Task: estimate the transition-state theory on r2SCAN+rVV10 (no better than guessing on published processes) result for the initial uptake of isopropoxodimethylaluminium with no inhibitor on bare TiN(100) versus amorphous SiO2 with 4.1 OH per nm² (precursor at 10 Pa) (remark: this method missed its lab check on sticking probabilities; first steps on ideal surfaces, not a film's selectivity; one patch of a glass that a learned potential made; the reference surface relaxed to a lower form; the slab has a lower form; this approach missed its lab check on selectivity; uptake on SiO2 may be too high; uptake on TiN(100) may be too high).
Answer: log10 of the uptake rate on TiN(100) over that on SiO2 (150 °C) 0.0, log10 of the uptake rate on TiN(100) over that on SiO2 (250 °C) 0.0 and log10 of the uptake rate on TiN(100) over that on SiO2 (350 °C) 0.0